Formula; Space group; Functional; Remark; Electron effective mass [m0]
Na₃AgO₂; R3̄c, no. 167; DFT-PBE; doubtful; 0.68